Calculated properties

At the SCAN level, TaRuCN (P-6) shows a density of states within about 0.4 eV of the Fermi level of 0.533 states/eV per atom.
At the LAK level, Hf2Ni3Si4 (Cmce) (under biaxial strain of +3% in the (001) plane) shows a density of states within about 0.4 eV of the Fermi level of 0.385 states/eV per atom.
At the PBEsol level, Co2Pt3Si10 (I4/mmm) shows a density of states within about 0.4 eV of the Fermi level of 0.182 states/eV per atom.
At the PBE level, ordered Ta0.25Nb0.75O2 (C2/m) (-1% [100] uniaxial strain) shows a density of states within about 0.4 eV of the Fermi level of 0.474 states/eV per atom, an energy relative to the unstrained cell of 0.619 meV/atom and a uniaxial stress, positive in tension of -1.468 GPa.